Ir-193 Mossbauer data on Ti$_{3}$CoIr$_{2}$ (Cmmm) was studied in DFT (r2SCAN), where its site-averaged isomer shift δ$_{IS}$ (rel. to Ir metal) equals 1.54 mm/s.

Within DFT (r2SCAN), YNi$_{2}$Al$_{5}$ (Immm) is found to have a mean Bader effective charge Q$_{B}$ of Y of 1.70 e, a mean Bader effective charge Q$_{B}$ of Ni of -3.83 e and a mean Bader effective charge Q$_{B}$ of Al of 1.19 e.

Within r2SCAN+rVV10, Fr$_{2}$PuSe$_{3}$ (C2/m) is found to have a magnetic moment of 0.67 Bohr magnetons per atom.

Within r2SCAN+rVV10, MnPdTe$_{4}$ (P2/m) is found to have a DOS(E$_{F}$) (with SOC) of 0.44 per eV per atom.

Hf$_{2}$MnRu (Fm$\bar{3}$m) was studied in DFT (r2SCAN), where its magnitude of m$_{s}$(Ru) with SOC equals 0.14 μ_B and its net spin moment with SOC equals 1.19 μB per formula unit.

Zr$_{10}$Sn$_{3}$Sb$_{3}$ (P$\bar{6}$2m) was studied in DFT (r2SCAN), where its incompressibility equals 108 GPa.

Within DFT (r2SCAN), ErPdAl (P-62m) is found to have an Er 5d partial density of states at the Fermi level per eV per Er atom of 0.82, a Pd 4d partial density of states at the Fermi level per eV per Pd atom of 0.19 and an Al 3p partial density of states at the Fermi level per eV per Al atom of 0.64.

Within r2SCAN+rVV10, BaCuAs (P-6m2) is found to have an atomic volume of 24.6 A^3/atom.

InSn$_{4}$Bi (C2/m) was studied in DFT (r2SCAN), where its magnitude of C$_{Q}$(Bi) equals 130 MHz and its highest zero-field quadrupole resonance frequency of the Bi nuclei equals 21.7 MHz.

Within r2SCAN+rVV10, C$_{11}$H$_{13}$NO$_{2}$ (C2) is found to have a formation energy relative to the convex hull of 185 meV/atom, an atomisation energy per atom of 4.83 eV/atom and a ρ$_{calc}$ of 1.42 g/cc.

MgNiSn (F$\bar{4}$3m) was studied in DFT (r2SCAN), where its mean Bader effective charge Q$_{B}$ of Mg equals 1.56 e, its mean Bader effective charge Q$_{B}$ of Ni equals -1.18 e and its mean Bader effective charge Q$_{B}$ of Sn equals -0.38 e.

Within DFT (r2SCAN), FeRuRh$_{2}$ (P4/mmm) is found to have a Fe 3d partial density of states at the Fermi level per eV per Fe atom of 0.61, a Ru 4d partial density of states at the Fermi level per eV per Ru atom of 1.04 and a Rh 4d partial density of states at the Fermi level per eV per Rh atom of 0.52.

Within DFT (r2SCAN), YPd$_{2}$Sn (P6$_{3}$/mmc) is found to have an optical absorption per unit volume of a small spherical particle in water between 400 and 700 nm of 24 μm²/μm³ and an optical absorption per unit volume of a small spherical particle in water between 700 and 1350 nm of 6.0 μm²/μm³.

Within DFT (r2SCAN), HfZrC (C2/m) is found to have a number of 5d electrons per hafnium atom in filled states of 2.9, a centre of gravity of the occupied Hf 5d states with respect to the Fermi energy of -2.42 eV, a number of 4d electrons per zirconium atom in filled states of 2.9, a centre of gravity of the occupied Zr 4d states with respect to the Fermi energy of -2.36 eV, a number of 2p electrons per carbon atom in filled states of 3.3 and a centre of gravity of the occupied C 2p states with respect to the Fermi energy of -3.55 eV.

Fe$_{5}$AlSi$_{4}$ (P4/mmm) was studied in DFT (r2SCAN), where its CIE L* equals 74, its a* coordinate in CIELAB color space equals -2, its CIELAB yellow-blue coordinate b* equals 2 and its CIE 1976 a,b chroma equals 3.

CoFeRhSe4 (P4122) was studied in DFT (r2SCAN), where its Co-site V$_{zz}$ equals -2.81 ×10²¹ V/m², its quadrupole asymmetry parameter for cobalt equals 0.07, its magnitude of C$_{Q}$(Co) equals 28.5 MHz, its highest zero-field quadrupole resonance frequency of the Co nuclei equals 6.11 MHz, its Fe-site V$_{zz}$ equals 12.9 ×10²¹ V/m² and its quadrupole asymmetry parameter for iron equals 0.24.

RbCaNpCl6 (P-31c) was studied in r2SCAN+rVV10, where its electron effective mass for density of states calculations equals 17 mₑ, its effective density of states in the conduction band at room temperature equals 1.8e+21 cm^-3, its E(next same-spin CB) − E(lowest CB) equals 0.00 eV, its separation between E$_{c}$↑ and E$_{c}$↓ equals 0.77 eV, its density of states effective mass of holes equals 15 mₑ and its effective density of states for holes at room temperature equals 1.5e+21 cm^-3.

Within r2SCAN+rVV10, C$_{6}$H$_{8}$BrN$_{3}$O$_{2}$ (P2$_{1}$/c) is found to have a Br-site V$_{zz}$ of 69.7 ×10²¹ V/m², a quadrupole asymmetry parameter for bromine of 0.05, a magnitude of C$_{Q}$(Br) of 520 MHz and a highest zero-field quadrupole resonance frequency of the Br nuclei of 260 MHz.

Within hybrid DFT (HSE06), Fr2KAl3F12 (R-3m) is found to have a computed band gap of 8.98 eV.

Within r2SCAN+rVV10, Tl$_{3}$IBr$_{2}$ (Immm) is found to have a ΔH$_{f}$ of -0.84 eV/atom.

Sb-121 Mossbauer data on Ag$_{2}$Ni$_{2}$SbO$_{6}$ (C2/m) was studied in DFT (r2SCAN), where its Sb Mössbauer isomer shift with respect to InSb equals 6.80 mm/s, its quadrupole coupling eQV_zz at the Sb site equals 4.77 mm/s, its Sb-site V$_{zz}$ equals -10.9 ×10²¹ V/m² and its quadrupole asymmetry parameter for antimony equals 0.61.

Y$_{2}$RuAl$_{3}$ (P6$_{3}$/mmc) was studied in DFT (r2SCAN), where its CIE L* equals 78, its a* coordinate in CIELAB color space equals -2, its CIELAB yellow-blue coordinate b* equals 4 and its CIE 1976 a,b chroma equals 5.

Li$_{2}$NpS$_{3}$ (C2/m) was studied in hybrid DFT (HSE06), where its computed direct band gap equals 2.54 eV.

Within DFT (r2SCAN), La$_{2}$Pt$_{3}$SnGe$_{4}$ (P$\bar{4}$m2) is found to have a La-site V$_{zz}$ of 3.62 ×10²¹ V/m², a quadrupole asymmetry parameter for lanthanum of 0.96, a magnitude of C$_{Q}$(La) of 18.0 MHz, a highest zero-field quadrupole resonance frequency of the La nuclei of 3.48 MHz, a Sn-site V$_{zz}$ of -19.8 ×10²¹ V/m² and a quadrupole asymmetry parameter for tin of 0.00.

Within DFT (r2SCAN), Y2AuSi (Amm2) is found to have an atomic volume of 23.4 A^3/atom.

Na(H$_{3}$PO$_{4}$)(H$_{2}$PO$_{4}$) (P2$_{1}$/c) was studied in DFT (r2SCAN), where its elastic tensor component C$_{44}$ equals 13.5 GPa, its elastic tensor component C$_{55}$ equals 11.6 GPa, its elastic tensor component C$_{66}$ equals 12.5 GPa, its elastic tensor component C$_{15}$ equals 2.7 GPa, its elastic tensor component C$_{25}$ equals -1.2 GPa and its elastic tensor component C$_{35}$ equals -5.2 GPa.

Within r2SCAN+rVV10, CsLi2HoI6 (R-3) is found to have an electron effective mass for density of states calculations of 5.4 mₑ, an effective density of states in the conduction band at room temperature of 3.1e+20 cm^-3, a splitting between the lowest and second-lowest conduction bands of 0.01 eV, an effective hole mass of 1.9 mₑ, a density of states effective mass of holes of 4.5 mₑ and an effective density of states for holes at room temperature of 2.4e+20 cm^-3.

Within r2SCAN+U, Zn$_{2}$CrWO$_{6}$ (P2$_{1}$/c) is found to have a magnitude of C$_{Q}$(Cr) of 9.90 MHz, a highest zero-field quadrupole resonance frequency of the Cr nuclei of 5.31 MHz, a W-site V$_{zz}$ of 21.6 ×10²¹ V/m² and a quadrupole asymmetry parameter for tungsten of 0.94.

Within r2SCAN+U, Na$_{2}$SrWF$_{8}$ (Pmmm) is found to have an effective density of states for holes at room temperature of 1.9e+20 cm^-3, a splitting between the top valence band and the next same-spin band of 0.20 eV and a depth of the opposite-spin valence-band top below the VBM of 1.38 eV.

Within hybrid DFT (HSE06), GaPaI$_{6}$ (C2/m) is found to have a computed band gap of 1.72 eV.

YHf$_{3}$Rh$_{4}$ (R$\bar{3}$m) was studied in DFT (r2SCAN), where its bare plasma frequency ω$_{pl}$ equals 3.61 eV, its RMS Fermi velocity equals 4.62 ×10⁵ m/s, its product of resistivity and mean free path equals 18.4 ×10⁻¹⁶ Ω m², its min. plasma freq. equals 3.07 eV, its maximum plasma energy ħω_p equals 3.85 eV and its ρ$_{0λ}$ along the best axis equals 16.6 ×10⁻¹⁶ Ω m².

Within DFT (r2SCAN), PbVOF$_{5}$ (Pbcm) is found to have a number of 2p electrons per oxygen atom in filled states of 4.4, an occupied O 2p band centre relative to the VBM of -2.22 eV, a number of 2p electrons per fluorine atom in filled states of 5.5 and an occupied F 2p band centre relative to the VBM of -3.03 eV.